{"compound": "TiTa4N5", "space_group": "P6_3/mmc", "system": "compare: mixture", "method": "PBE against the same mixture", "energy above the competing phase assemblage with the Perdew-Burke-Ernzerhof functional [meV atom⁻¹]": 46}
{"compound": "KO3", "space_group": "I4/mcm", "system": "compare: mixture", "method": "PBE against the same mixture", "energy above the competing phase assemblage with the Perdew-Burke-Ernzerhof functional [meV atom⁻¹]": 12}
{"compound": "MgBe3SiC3", "space_group": "P21/m", "system": "compare: mixture", "method": "PBE against the same mixture", "energy above the competing phase assemblage with the Perdew-Burke-Ernzerhof functional [meV atom⁻¹]": 75}
{"compound": "MAX-phase Mo2GaC", "system": "compare: mixture", "method": "PBE against the same mixture", "energy above the competing phase assemblage with the Perdew-Burke-Ernzerhof functional [meV atom⁻¹]": 6}
{"compound": "YZr3Si4", "space_group": "Pmma", "system": "compare: mixture", "method": "PBE against the same mixture", "energy above the competing phase assemblage with the Perdew-Burke-Ernzerhof functional [meV atom⁻¹]": 32}
{"compound": "PaB12", "space_group": "Fm-3m", "system": "compare: mixture", "method": "PBE against the same mixture", "energy above the competing phase assemblage with the Perdew-Burke-Ernzerhof functional [meV atom⁻¹]": -60}
{"compound": "CuNiO(PO4)", "space_group": "C2/m", "system": "compare: mixture", "method": "PBE against the same mixture", "energy above the competing phase assemblage with the Perdew-Burke-Ernzerhof functional [meV atom⁻¹]": 22}
{"compound": "CaIr4Zn2Ge2", "space_group": "I4/mmm", "system": "compare: mixture", "method": "PBE against the same mixture", "energy above the competing phase assemblage with the Perdew-Burke-Ernzerhof functional [meV atom⁻¹]": 44}
{"compound": "TlLu(PO4)2", "space_group": "C2/m", "system": "compare: mixture", "method": "PBE against the same mixture", "energy above the competing phase assemblage with the Perdew-Burke-Ernzerhof functional [meV atom⁻¹]": 27}
{"compound": "Zr5Al3B", "space_group": "P6_3/mcm", "system": "compare: mixture", "method": "PBE against the same mixture", "energy above the competing phase assemblage with the Perdew-Burke-Ernzerhof functional [meV atom⁻¹]": 52}
{"compound": "NaGaTi2O6", "space_group": "Amm2", "system": "compare: mixture", "method": "PBE against the same mixture", "energy above the competing phase assemblage with the Perdew-Burke-Ernzerhof functional [meV atom⁻¹]": 39}
{"compound": "Pb2S3", "space_group": "Pnma", "system": "compare: mixture", "method": "PBE against the same mixture", "energy above the competing phase assemblage with the Perdew-Burke-Ernzerhof functional [meV atom⁻¹]": 146}
{"compound": "Li2CaSiO4", "space_group": "I-42m", "system": "compare: mixture", "method": "PBE against the same mixture", "energy above the competing phase assemblage with the Perdew-Burke-Ernzerhof functional [meV atom⁻¹]": -6}
{"compound": "NaPbF3", "space_group": "R3c", "system": "compare: mixture", "method": "PBE against the same mixture", "energy above the competing phase assemblage with the Perdew-Burke-Ernzerhof functional [meV atom⁻¹]": -1}
{"compound": "CsAc2CuSe4", "space_group": "Cmcm", "system": "compare: mixture", "method": "PBE against the same mixture", "energy above the competing phase assemblage with the Perdew-Burke-Ernzerhof functional [meV atom⁻¹]": -2}
{"compound": "Co2TaAl", "space_group": "Fm-3m", "system": "compare: mixture", "method": "PBE against the same mixture", "energy above the competing phase assemblage with the Perdew-Burke-Ernzerhof functional [meV atom⁻¹]": -77}
{"compound": "Ti4O5", "space_group": "I4/m", "system": "compare: mixture", "method": "PBE against the same mixture", "energy above the competing phase assemblage with the Perdew-Burke-Ernzerhof functional [meV atom⁻¹]": 42}
{"compound": "K4CrSe2Cl3", "space_group": "R-3m", "system": "compare: mixture", "method": "PBE against the same mixture", "energy above the competing phase assemblage with the Perdew-Burke-Ernzerhof functional [meV atom⁻¹]": 51}
{"compound": "SrCu2GeSe4", "space_group": "Ama2", "system": "compare: mixture", "method": "PBE against the same mixture", "energy above the competing phase assemblage with the Perdew-Burke-Ernzerhof functional [meV atom⁻¹]": 10}
{"compound": "NaYS2", "space_group": "R-3m", "system": "compare: mixture", "method": "PBE against the same mixture", "energy above the competing phase assemblage with the Perdew-Burke-Ernzerhof functional [meV atom⁻¹]": -148}
{"compound": "Ba2BC2N2(CN)", "space_group": "Cm", "system": "compare: mixture", "method": "PBE against the same mixture", "energy above the competing phase assemblage with the Perdew-Burke-Ernzerhof functional [meV atom⁻¹]": 357}
{"compound": "Cr2(CN2)3", "space_group": "R-3c", "system": "compare: mixture", "method": "PBE against the same mixture", "energy above the competing phase assemblage with the Perdew-Burke-Ernzerhof functional [meV atom⁻¹]": 115}
{"compound": "Na3BiCdO5", "space_group": "P-1", "system": "compare: mixture", "method": "PBE against the same mixture", "energy above the competing phase assemblage with the Perdew-Burke-Ernzerhof functional [meV atom⁻¹]": 0.0}
{"compound": "NaLuS2", "space_group": "R-3m", "system": "compare: mixture", "method": "PBE against the same mixture", "energy above the competing phase assemblage with the Perdew-Burke-Ernzerhof functional [meV atom⁻¹]": -154}